First-principles data

r²SCAN gives Li₃Ta₂NbCo₃Al₃ (Imm2) an enthalpy of formation of -0.31 eV atom⁻¹.
r²SCAN gives a neutral Au monovacancy (site 3 of 4) in La₃Au₈Al₃ (P1̄) (supercell of 28 atoms) (remark: doubtful: the result may have an error that comes from the set-up or the analysis) an average outward relaxation of the first-neighbor shell around the defect of -0.015 Å.
PBEsol gives neutral H at an interstitial site in TlCdSbCl₆ (P312) (27-atom supercell, elemental reference states) a defect formation enthalpy ΔHf of 1.48 eV.
PBEsol predicts that a neutral Rh monovacancy in ScHfIrRh (F4̄3m) (supercell of 32 atoms) has a DOS near EF (about ±0.4 eV) of 0.563 states/eV per atom.
PBEsol gives Ge substituting for Hg in stannite-type Cu₂HgSnTe₄ (1-in-4 replacement) (remark: doubtful) a substitution energy E_sub of 0.79 eV.
LDA predicts that a sheet of NbTi2Mo2S10 (Cm) (1 layer) has a workfunction of 6.37 eV.
r²SCAN gives Ga substituting for B in YPt₆B₂ (P3̄1m) (1-in-6 replacement) an a-axis lattice constant of 5.559 Å, a lattice parameter c of 5.670 Å, a mean dopant–neighbour distance over the 6 closest atoms of 2.372 Å and a ΔV_atom/V_atom of 3.091 %.
HSEsol predicts that the (001) surface of ZnMoO4 (P2/c) (9.7 Å film) has a calculated band gap of 4.62 eV. In experiments on bulk ZnMoO4 (wolframite, P2/c), the band gap is 3.22 eV.
r²SCAN gives Pd3Ag2Hg2 (C2/c) an enthalpy of formation of -0.14 eV atom⁻¹.
optB88-vdW predicts that Ir substituting for Pt in LaPtAl (Pnma) (1-in-8 replacement) (remark: doubtful: it includes the strain energy of another functional's geometry) has a substitution energy E_sub of 0.68 eV.
PET-OMAD-S (machine-learned potential) gives ordered Hf₀.₅Ti₁.₅Pt₉In (I4mm) a VRH shear modulus G of 94.52 GPa, a Hill-averaged Young's modulus of 248.7 GPa, an ω_max(Γ) of the simulation cell of 250.1 cm^-1, a ΔH_mix relative to Ti₂Pt₉In (P4/mmm) and Hf₂Pt₉In (P4/mmm) of 2.814 meV atom⁻¹, a Poisson's ratio (Voigt–Reuss–Hill average) of 0.316 and a polycrystalline longitudinal sound velocity of 4.372 km s⁻¹.
BEEF-vdW gives V₉Se₈ (P1) a calculated band gap of 0.00 eV.
HSE06 predicts that the (100) surface of Rb₂MgHF₃ (Immm) (thickness t = 8.1 Å) has a surface energy per unit area of 0.32 J/m^2.
PBEsol gives the (0001) surface of ilmenite CoTiO₃ (thickness t = 4.6 Å) a workfunction of 5.42 eV.
PBEsol predicts that a (001) film of FeCo6Ni2 (about 10 Å thick (on the ordered crystal's own axes), with Pd for the outermost Co) has a net spin moment of 1.25 Bohr magnetons per atom.
LDA gives Ru₂Si (Pnma) a DOS near EF (about ±0.4 eV) of 0.798 states/eV per atom.
r2SCAN+rVV10 gives GeAsF₅ (P1) an enthalpy of formation of -2.21 eV atom⁻¹.
PBEsol gives ordered Ni₂AlSi₂.₅Ge₀.₅ (P1) an enthalpy of formation of -0.48 eV atom⁻¹.
PBEsol predicts that Ca₃PdIn₃Ge₂ (P6̄2m) (remark: without LO-TO splitting) has a maximum zone-center phonon frequency (no LO-TO splitting) of 206 cm^-1.
r2SCAN+rVV10+SOC predicts that I substituting for Se (site 1 of 7) in Pt4SSe7 (P3m1) (1 in 21) has a DOS near EF (about ±0.4 eV) of 0.270 states/eV per atom.
PBEsol predicts that S substituting for Cl in LiAg3Cl4 (I-42m) (6.25% S) (remark: doubtful) has a total spin moment per cell of 0.333 Bohr magnetons and a maximum site-projected spin moment of 0.087 Bohr magnetons.
r²SCAN gives Co2PdNi2 (R-3m) an a-axis lattice constant of 2.559 Å, a lattice parameter c of 30.81 Å, a density of 9.743 g/cm³, a mean nearest-neighbor separation of 2.472 Å and a minimum interatomic distance of 2.450 Å.
HSE03 predicts that the (110) surface of Zr₂NbBi (P4/mmm) (thickness t = 7.8 Å) has a calculated band gap of 0.00 eV.
r²SCAN predicts that As substituting for Si in In2Si2O7 (C2/m) (1 in 8) has an a-axis lattice constant of 6.705 Å, a unit-cell edge length b of 8.708 Å, a lattice parameter c of 4.727 Å, a mean dopant–neighbour distance over the 4 closest atoms of 1.697 Å and a ΔV_atom/V_atom of 2.096 %.